RuRh2In (space group Fm-3m) | PBEsol+SOC | electronic density of states near the Fermi level (within about 0.2 eV): 1.486 states/eV per atom | largest single-site spin moment (m$_{max}$): 1.716 μB | largest orbital moment magnitude on any atom: 0.105 μB
YRu2GeSi (space group I4mm) | MN15-L | electronic density of states near the Fermi level (within about 0.2 eV): 0.474 states/eV per atom
LiTeF$_6$ (space group Fm-3m) | optB88-vdW | electronic density of states near the Fermi level (within about 0.2 eV): 0.451 states/eV per atom
Ag$_5$Cu$_4$ (space group I4/mmm) | r2SCAN+rVV10+SOC | electronic density of states near the Fermi level (within about 0.2 eV): 0.270 states/eV per atom
Ru$_2$RhAl$_3$ (space group Cmmm) | OFR2 | electronic density of states near the Fermi level (within about 0.2 eV): 0.647 states/eV per atom
Sr2PdGa3 (space group P-6m2) | hybrid DFT (HSE06) | electronic density of states near the Fermi level (within about 0.2 eV): 0.601 states/eV per atom
HfZrCSe (space group P63mc), on the lattice of HfZrCS | DFT (LDA) | electronic density of states near the Fermi level (within about 0.2 eV): 0.176 states/eV per atom
ScTiCu$_4$SiAl (space group P4/mmm) | DFT (r2SCAN) | electronic density of states near the Fermi level (within about 0.2 eV): 0.331 states/eV per atom
In3Sb2 (space group P-3m1) | DFT-PBEsol | electronic density of states near the Fermi level (within about 0.2 eV): 0.368 states/eV per atom | ħω_p (directional average): 4.556 eV | intraband plasma energy for polarisation parallel to the basal plane: 5.030 eV | intraband plasma frequency ω$_p$ (E ∥ c): 3.417 eV | orientation-averaged ρλ product: 20.23 10⁻¹⁶ Ω m² | resistivity–mean free path product in the basal plane: 16.80 10⁻¹⁶ Ω m²
PtCoO$_2$ delafossite | DFT-PBEsol | electronic density of states near the Fermi level (within about 0.2 eV): 0.199 states/eV per atom | Fermi velocity averaged over the Fermi surface: 5.793 10⁵ m/s | polycrystalline shear modulus in the Voigt-Reuss-Hill approximation: 109.2 GPa | Young's modulus (Voigt–Reuss–Hill average): 288.7 GPa | single-crystal elastic constant C11: 384.6 GPa | single-crystal elastic constant C12: 173.4 GPa
CaZrPd$_2$ (space group P4/mmm) | MS0 | electronic density of states near the Fermi level (within about 0.2 eV): 0.595 states/eV per atom
AgSnBi (space group F-43m) | DFT (r2SCAN) | electronic density of states near the Fermi level (within about 0.2 eV): 0.323 states/eV per atom | Fermi velocity averaged over the Fermi surface: 5.955 10⁵ m/s
BaMgSi$_3$ (space group I-4m2) | HISS | electronic density of states near the Fermi level (within about 0.2 eV): 0.254 states/eV per atom | polycrystalline shear modulus in the Voigt-Reuss-Hill approximation: 12.82 GPa | Young's modulus (Voigt–Reuss–Hill average): 35.58 GPa | single-crystal elastic constant C11: 70.19 GPa | single-crystal elastic constant C12: 39.79 GPa | single-crystal elastic constant C13: 49.79 GPa
Ta$_2$V$_3$Co (space group R-3m) | DFT (LDA) | electronic density of states near the Fermi level (within about 0.2 eV): 1.122 states/eV per atom
SrHgIn2Ge (space group I4mm) | hybrid DFT (HSE06) (remark: doubtful) | electronic density of states near the Fermi level (within about 0.2 eV): 0.229 states/eV per atom
GaAlNP (space group R3m) | MN12-L | electronic density of states near the Fermi level (within about 0.2 eV): 0.051 states/eV per atom
Ti$_2$ReB$_2$ (space group P4/mbm) | hybrid DFT (HSE06) | electronic density of states near the Fermi level (within about 0.2 eV): 0.189 states/eV per atom
VTe2 (space group P-3m1), +2.4% shear strain between [1-100] and [0001] | rVV10 | electronic density of states near the Fermi level (within about 0.2 eV): 0.879 states/eV per atom | Fermi velocity averaged over the Fermi surface: 1.858 10⁵ m/s | near-E$_F$ spin polarization: 74.42 % | largest single-site spin moment (m$_{max}$): 1.358 μB | strain energy: 0.742 meV/atom | τ$_{shear}$: 0.361 GPa
Sc2Pd2PBiO2 (space group P4mm) | mBEEF | electronic density of states near the Fermi level (within about 0.2 eV): 0.559 states/eV per atom
CrSeTe (space group P3m1) | optB88-vdW | electronic density of states near the Fermi level (within about 0.2 eV): 0.548 states/eV per atom | Fermi velocity averaged over the Fermi surface: 4.180 10⁵ m/s | near-E$_F$ spin polarization: 54.50 % | largest single-site spin moment (m$_{max}$): 2.620 μB
La$_2$PtGe (space group Amm2) | DFT (r2SCAN) | electronic density of states near the Fermi level (within about 0.2 eV): 0.400 states/eV per atom | Fermi velocity averaged over the Fermi surface: 3.843 10⁵ m/s | ħω_p (directional average): 2.640 eV | orientation-averaged ρλ product: 32.65 10⁻¹⁶ Ω m²
L10 MnNi (space group P4/mmm) | DFT (r2SCAN) | electronic density of states near the Fermi level (within about 0.2 eV): 0.521 states/eV per atom | Fermi velocity averaged over the Fermi surface: 4.465 10⁵ m/s | near-E$_F$ spin polarization: -39.52 % | largest single-site spin moment (m$_{max}$): 3.862 μB
Ba2IrAgC (space group P4/mmm) | optB88-vdW | electronic density of states near the Fermi level (within about 0.2 eV): 0.467 states/eV per atom
Pt$_2$Cd$_3$ (space group P-3m1) | r2SCAN+rVV10 | electronic density of states near the Fermi level (within about 0.2 eV): 0.357 states/eV per atom